Calculated properties

With the Bethe-Salpeter equation (on r2SCAN's bands), we obtain for Cd1 Cl6 In1 Rb3 in R-3c, #167 a BSE binding energy of the lowest singlet exciton of 1.137 eV, an energy offset ΔE of the lowest optically bright exciton from the lowest singlet state of 49 meV, a splitting between the lowest singlet and the first non-dark singlet of 49 meV and a singlet–triplet exchange splitting of the lowest exciton of 1220.4 meV.